First-principles data

r²SCAN predicts that Sc2B2Cl [P63/mmc] (face: (0 0 1)) has an area fraction of {0001} facets in the Wulff shape of 55 %.

r²SCAN gives hexagonal HSi3Y5 [P6_3/mcm, no. 193] an area fraction of {0001} facets in the Wulff shape of 2 %.

r²SCAN gives hexagonal Al2HO4Pd [P6_3/mmc, no. 194] (face: (0 0 1)) an area fraction of {0001} facets in the Wulff shape of 51 %.

r²SCAN gives trigonal iridium ditelluride (IrTe2) [P-3m1, no. 164] (face: (0 0 1)) an area fraction of {0001} facets in the Wulff shape of 49 %.

r²SCAN gives rhombohedral B2KLaNa2Pd6 [R-3m, no. 166] an area fraction of {0001} facets in the Wulff shape of 62 %.

r²SCAN predicts that Ag2Pt2Ti2O9 [P-3c1] (face: (0 0 1)) has an area fraction of {0001} facets in the Wulff shape of 45 %.

r2SCAN+rVV10 gives hexagonal ordered Cd0.0625Zn0.9375 [P-6m2, no. 187] (face: (0 0 1)) an area fraction of {0001} facets in the Wulff shape of 41 %.

r2SCAN+rVV10 predicts that hexagonal CoSn8 [P-62m, no. 189] has an area fraction of {0001} facets in the Wulff shape of 8 %.

r2SCAN+rVV10 gives hexagonal IrLi [P6_3/mmc, no. 194] (face: (0 0 1)) an area fraction of {0001} facets in the Wulff shape of 12 %.

r²SCAN gives trigonal AgO6SbTe [P-31c, no. 163] (face: (0 0 1)) an area fraction of {0001} facets in the Wulff shape of 46 %.